## Ti₃TaC₄ [Pm-3m], on the lattice of Hf3TaC4
PBEsol results
Poisson's ratio (Hill): 0.156
isotropic aggregate V_P: 7.020 km/s
shear sound speed (polycrystalline): 4.482 km/s
Debye temperature derived from elastic moduli: 643.2 K

## BiLiCs₂Cl₆ [Fm-3m], on the lattice of Cs2LiInCl6
PBEsol results
Poisson's ratio (Hill): 0.293
isotropic aggregate V_P: 3.656 km/s
shear sound speed (polycrystalline): 1.978 km/s
Debye temperature derived from elastic moduli: 220.0 K

## β-nickel monoaluminide
r2SCAN results
remark: doubtful
Poisson's ratio (Hill): 0.302
isotropic aggregate V_P: 6.992 km/s
lab value: Poisson's ratio = 0.313 (298 K)

## Pd₄AuSc [F-43m]
r2SCAN results
Poisson's ratio (Hill): 0.333
isotropic aggregate V_P: 4.622 km/s
shear sound speed (polycrystalline): 2.315 km/s
Debye temperature derived from elastic moduli: 303.1 K